Computed values

Q: What does ωB97M-V//r²SCAN+rVV10 give for the ligand transfer O* + SO2Cl2 → O-SO2Cl* + Cl*, which hands Cl to a top Si atom (originally bonded to 4 O) on a-SiO₂, 1.4 free OH per square nanometre (in-plane supercell area: 1.45 nm2) (remark: not checked against measurements; one patch of a glass that a learned potential made; the site is in a strained three-membered ring; the surface is metastable, as it has a lower form)?
A: The adsorption energy of the reactant in the initial state, negative when bound is -0.67 eV, the energy of the product relative to the separated reactants is -1.62 eV and the reaction energy from the separated reactants to the product, at the best site found is -1.78 eV.

Task: estimate the rev-vdW-DF2//r²SCAN+rVV10 result for the reaction GeH3C4H9(g) → GeH2C4H9* + H* (dissociative adsorption) at the two atoms of one dimer (bare Si and bare Si) on clean Si(001)-2×1 (2.36 nm² cell) (remark: not checked against measurements).
Answer: ΔE_ads before reaction (negative if bound) -0.80 eV and E(product) − E(separated reactants) -2.49 eV

Task: estimate the HSE06-D3(BJ)//r²SCAN+rVV10 result for the etch step (*N)2(*NH)Si(NH2) + HF(g) → (*N)2(*NH)SiF + NH3(g) (HF replacing NH2) on amorphous Si₃N₄ substrate covered with NH₂ at 4.3 per nm² and NH at 4.3 per nm² (Si site, reactant r(Si-N) = 1.71, 1.71, 1.81, 1.85 Å, rupture of the 1.71 Å bond, A_cell = 1.16 nm²) (remark: not checked against measurements; one patch of a glass that a learned potential made; one site of one small amorphous model; the surface is metastable, as it has a lower form).
Answer: energy of adsorption before reaction (negative = favourable) -0.62 eV and energy of reaction for the most favourable site examined, with reactants and products at infinite separation -0.89 eV

Q: What does rev-vdW-DF2//r²SCAN+rVV10 give for the reaction AsH2C(CH3)3(g) → AsHC(CH3)3* + H* (dissociative adsorption; AsHC(CH3)3 goes to the In atom and H to the P atom) at two top atoms that surface each other across a trough (bare In and bare P) on bare InP(110) (computational cell spanning 1.47 nm^2) (remark: not checked against measurements)?
A: The pre-reaction adsorption energy (negative = energetically favorable) is -0.87 eV and the E(product) − E(separated reactants) is -0.75 eV.

Q: What does HSE06-D3(BJ)//r²SCAN+rVV10 give for the ligand transfer F* + SiCl4 → Cl* + SiFCl3, which hands Cl to a top Hf atom (originally bonded to 5 F and 3 O; already with 2 Cl in place of as many F; already 2.8 Å from its original site) on fluorinated m-HfO₂(1̄11) with 18.3 F/nm² (in-plane supercell area: 1.31 nm2) (remark: not checked against measurements; the starting surface has a lower form; the surface is metastable, as it has a lower form)?
A: The adsorption energy of the reactant in the initial state, negative when bound is -0.65 eV, the energy of the adsorbed products relative to the separated reactants, before desorption is -1.02 eV and the net reaction energy including product desorption, relative to the separated reactants, for the lowest-energy surface form found is -0.39 eV.

Q: What does rev-vdW-DF2//r²SCAN+rVV10 give for the reaction SiHCl(g) + H* → SiH2Cl* (insertion in a surface bond) at a surface C atom on hydrogen-covered 4H-SiC(0001̄) (0.98 nm² simulation cell) (remark: not checked against measurements)?
A: The ΔE_ads before reaction (negative if bound) is -0.39 eV and the E(product) − E(separated reactants) is -2.34 eV.

Task: estimate the RPBE//r²SCAN+rVV10 result for the reaction N-AlMe(OiPr)* + NH3 → N-Al(NH2)(OiPr)* + CH4 (co-reactant's ligand exchange; following N-H* + AlMe2(OiPr) → N-AlMe(OiPr)* + CH4; the grafted Al is bonded to one N and one NH2 of the surface) on AlN(101̄0) fully covered by NH₂ on the top Al sites and H on the top N sites, one per site (0.93 nm² simulation cell) (remark: not checked against measurements).
Answer: ΔE_ads before reaction (negative if bound) -0.02 eV, reaction energy from separated reactants to separated products -0.82 eV, energy of reaction from isolated reactants to isolated products, at the best site identified -1.05 eV, E(adsorbed products) − E(separated reactants), before desorption -0.68 eV and energy needed to release the adsorbed product into the gas phase -0.14 eV

Task: estimate the rev-vdW-DF2//r²SCAN+rVV10 result for the etch step (*Ge)2(*GeH)GeH + MeOH(g) → (*Ge)2(*GeH)Ge(OCH3) + H2(g) (MeOH replacing H) on (2×1) Ge(100) with one hydrogen atom chemisorbed on each atom of the surface dimers (lateral cell size: 1.28 nm²) (remark: not checked against measurements).
Answer: energy of adsorption before reaction (negative = favourable) -0.29 eV, reaction energy from separated reactants to separated products -0.24 eV, reaction energy ΔEr (free reactants to adsorbed products, desorption excluded) -0.31 eV and energy required to desorb the volatile reaction product 0.07 eV